Simulation summary

At the HISS level, a (001) film of MgTaGe (about 14 Å thick (on the ordered crystal's own axes), with Al for the outermost Mg) (remark: doubtful) shows a work function of 4.37 eV. At the r2SCAN level, a (100) slab of Cl3 Cr1 Rb1 in C2/c, monoclinic (12.0 Å thick layer) (remark: not the ground state) shows a valence band maximum below the vacuum level of 3.91 eV. At the SevenNet-l3i5 (machine-learned potential) level, a neutral In-on-Mg antisite (next to 1 Ga, 8 In and 3 Mg) in Mg4In5Ga in P-1 (30-atom cell, from the pure elements) shows a ΔEf of 0.28 eV. At the PET-OMat-S (machine-learned potential) level, Cu substituting for Pd in Ca5Pd2Ge in Fmmm (1 in 8) shows a substitution energy of 1.25 eV.